DFT results

When Co4PdSe8 (F-43m) is calculated with r2SCAN, the mean Bader charge (Co) is 0.54 e, the mean Bader charge (Pd) is 0.13 e and the mean Bader charge (Se) is -0.28 e.
We ran r2SCAN on NiPt4Zn5 (P4/mmm) and found that its calculated band gap with spin-orbit coupling is 0.00 eV.
We ran r2SCAN on AcNiSi3 (I4mm) and found that its mean Bader charge (Ac) is 1.67 e, its mean Bader charge (Ni) is -0.65 e and its mean Bader charge (Si) is -0.34 e.
When C7H5FeNO5 (P21/c) is calculated with r2SCAN+rVV10, the volume is 9.5 Å³/atom.